DFT results

Calculations on YScInN3 [P3m1] with DFT-PBE (remark: without LO-TO splitting) yield a top optical phonon of 573 cm-1.
With MACE-MPA-0 (machine-learned potential), we obtain for AlCuNi [I4mm, #107] (remark: without LO-TO splitting) a top optical phonon of 291 cm-1.
With PET-OMat-S (machine-learned potential), we obtain for Ti3Cr2N5 [C2/m] (remark: without LO-TO splitting) a top optical phonon of 600 cm-1.
With MACE-MPA-0 (machine-learned potential), we obtain for HfTa2C3 [P-3m1] (remark: without LO-TO splitting) a top optical phonon of 636 cm-1.
Calculations on RhAsI [P3m1, #156] with PBE+D3(BJ) (remark: without LO-TO splitting) yield a top optical phonon of 226 cm-1.
With PET-OMAD-S (machine-learned potential), we obtain for GaInSb₂ [P3m1, #156] (remark: without LO-TO splitting) a top optical phonon of 197 cm-1.
Calculations on PtCoGeSi [Pmc2₁, #26] with MACE-MPA-0 (machine-learned potential) (remark: without LO-TO splitting) yield a top optical phonon of 362 cm-1.
With DFT (LDA), we obtain for NiAgBaP₂ [I-4m2, #119] (remark: without LO-TO splitting) a top optical phonon of 345 cm-1.